At the HSE06 level, a pair made of a substitutional In impurity and a substitutional Sn impurity in Si (charge 0, spin 1/2, about C3v symmetry, nucleus: Si with 4 Si at 2.34 to 2.36 Å, 6.14 Å from the atom with the most spin, mean of 3 alike) (remark: the isotropic part lacks core polarization) shows a principal ²⁹Si hyperfine value (smallest in size) of -4.13 MHz, a principal ²⁹Si hyperfine value (middle in size) of -4.56 MHz and a principal ²⁹Si hyperfine value (largest in size) of -15.8 MHz.

According to HSE06, interstitial Ti in β-Si3N4 (charge +2, spin 1, about S6 symmetry, nucleus: Si with 4 N at 1.72 to 1.78 Å, 3.47 Å from the atom with the most spin, mean of 6 alike) (remark: the isotropic part lacks core polarization) has a principal ²⁹Si hyperfine value (smallest in size) of -4.17 MHz, a principal ²⁹Si hyperfine value (middle in size) of -4.29 MHz and a principal ²⁹Si hyperfine value (largest in size) of -5.65 MHz.

At the HSE06 level, a pair made of a C-for-Si substitution and interstitial Cu in low quartz (SiO2) (charge 0, spin 1/2, about C2 symmetry, nucleus: Si with 4 O at 1.58 to 1.63 Å, 3.09 Å from the atom with the most spin, mean of 2 alike) (remark: the isotropic part lacks core polarization) shows a principal ²⁹Si hyperfine value (smallest in size) of 0.90 MHz, a principal ²⁹Si hyperfine value (middle in size) of -1.29 MHz and a principal ²⁹Si hyperfine value (largest in size) of 1.62 MHz.

At the HSE06 level, a pair made of interstitial F and interstitial O in 4H-SiC (4H polytype, charge 0, spin 1/2, about Cs symmetry, nucleus: Si with 4 C at 1.88 to 1.91 Å, 4.6 Å from the atom with the most spin) (remark: this charge is never the stable one; the isotropic part lacks core polarization) shows a principal ²⁹Si hyperfine value (smallest in size) of -21.4 MHz, a principal ²⁹Si hyperfine value (middle in size) of -22.1 MHz and a principal ²⁹Si hyperfine value (largest in size) of -35.8 MHz.